DFT results

[r2SCAN+rVV10] monolayer HfSe2 stacked on monolayer HfSSe: interface binding energy = 13.9 meV/Å², interlayer distance d = 3.44 Å, interface dipole Δ = 0.00335 eV
[r2SCAN+rVV10] monolayer CaI2 stacked on monolayer Cu2WS4: interface binding energy = 9.04 meV/Å², interlayer distance d = 3.50 Å, interface dipole Δ = -0.0772 eV
[r2SCAN+rVV10] monolayer CaFI stacked on monolayer SnS: interface binding energy = 12.3 meV/Å², interlayer distance d = 3.70 Å, interface dipole Δ = -0.187 eV
[r2SCAN+rVV10] monolayer InSe stacked on monolayer ZrNCl: interface binding energy = 11.5 meV/Å², interlayer distance d = 3.46 Å, interface dipole Δ = 0.0664 eV
[r2SCAN+rVV10] HfSe2 on WS2: interface binding energy = 15.8 meV/Å², interlayer distance d = 3.40 Å, interface dipole Δ = 0.0280 eV
[r2SCAN+rVV10] monolayer GeI2 stacked on monolayer PtSTe: interface binding energy = 11.9 meV/Å², interlayer distance d = 3.86 Å, interface dipole Δ = -0.0355 eV
[r2SCAN+rVV10] monolayer WS2 stacked on monolayer In2Se3-tet: interface binding energy = 14.7 meV/Å², interlayer distance d = 3.46 Å, interface dipole Δ = 0.00641 eV
[r2SCAN+rVV10] monolayer WSeS stacked on monolayer WS2: interface binding energy = 17.8 meV/Å², interlayer distance d = 3.41 Å, interface dipole Δ = 0.00763 eV
[r2SCAN+rVV10] monolayer SrFI stacked on monolayer GaS: interface binding energy = 10.1 meV/Å², interlayer distance d = 3.68 Å, interface dipole Δ = -0.0264 eV
[r2SCAN+rVV10] monolayer MoTeSe stacked on monolayer HfS2: interface binding energy = 15.7 meV/Å², interlayer distance d = 3.37 Å, interface dipole Δ = -0.0591 eV
[r2SCAN+rVV10] monolayer PbO stacked on monolayer MgAl2Se4: interface binding energy = 9.80 meV/Å², interlayer distance d = 3.82 Å, interface dipole Δ = 0.0373 eV
[r2SCAN+rVV10] monolayer LaOI stacked on monolayer phosphorene: interface binding energy = 13.2 meV/Å², interlayer distance d = 3.66 Å, interface dipole Δ = -0.116 eV
[r2SCAN+rVV10] monolayer GaGeTe stacked on monolayer MoO3 (remark: unreliable, as it has next to no gap): interface binding energy = 13.5 meV/Å², interlayer distance d = 3.13 Å
[r2SCAN+rVV10] monolayer Ca(OH)2 stacked on monolayer Mo0.5W0.5S2: interface binding energy = 13.8 meV/Å², interlayer distance d = 2.37 Å, interface dipole Δ = -0.158 eV
[r2SCAN+rVV10] monolayer WSeTe stacked on monolayer CdI2: interface binding energy = 12.7 meV/Å², interlayer distance d = 3.90 Å, interface dipole Δ = 0.0276 eV
[r2SCAN+rVV10] monolayer Mo0.25W0.75S2 stacked on monolayer PtS2: interface binding energy = 16.1 meV/Å², interlayer distance d = 3.39 Å, interface dipole Δ = -0.0189 eV
[r2SCAN+rVV10] monolayer MoSe2 stacked on monolayer BiBrTe: interface binding energy = 14.0 meV/Å², interlayer distance d = 3.62 Å, interface dipole Δ = 0.0149 eV
[r2SCAN+rVV10] CdBr2 on CdPSe3: interface binding energy = 10.5 meV/Å², interlayer distance d = 3.56 Å, interface dipole Δ = -0.0338 eV
[r2SCAN+rVV10] InSe on HfS2: interface binding energy = 12.7 meV/Å², interlayer distance d = 3.38 Å, interface dipole Δ = -0.0546 eV
[r2SCAN+rVV10] SnSb2Te4 on phosphorene: interface binding energy = 17.4 meV/Å², interlayer distance d = 3.50 Å, interface dipole Δ = -0.102 eV
[r2SCAN+rVV10] monolayer WSi2N4 stacked on monolayer Mo0.75W0.25Te2: interface binding energy = 18.5 meV/Å², interlayer distance d = 3.61 Å, interface dipole Δ = -0.157 eV
[r2SCAN+rVV10] Mo0.75W0.25Te2 on WSe2: interface binding energy = 17.3 meV/Å², interlayer distance d = 3.74 Å, interface dipole Δ = -0.0440 eV
[r2SCAN+rVV10] monolayer MoSTe stacked on monolayer ZrSeS (remark: unreliable, as it has next to no gap): interface binding energy = 16.2 meV/Å², interlayer distance d = 3.61 Å, interface dipole Δ = -0.487 eV
[r2SCAN+rVV10] monolayer GeBi2Te4 stacked on monolayer WSTe (remark: unreliable, as it has next to no gap): interface binding energy = 16.3 meV/Å², interlayer distance d = 3.80 Å, interface dipole Δ = 0.117 eV